Calculations on cerium-doped R3m InGaZnO₄ with a dopant concentration of 1.4×10²¹ cm⁻³ (11.1% of the zinc sites) (Ga and Zn ordered into separate layers, periodic impurities in the neutral charge state, lattice vectors from r2SCAN before doping, SOC off) with LAK on r²SCAN geometries (remark: not checked against measurements) yield a mean energy of the minority-spin Ce f level in the conduction band (above the valence band edge) of 5.64 eV, a bottom of the minority-spin Ce f level in the conduction band (above the valence band edge) of 5.02 eV, a top of the minority-spin Ce f level in the conduction band (above the valence band edge) of 6.77 eV, a filling of the minority-spin Ce f level in the conduction band of 0.0 % and a share on Ce of the minority-spin Ce f level in the conduction band of 72 %.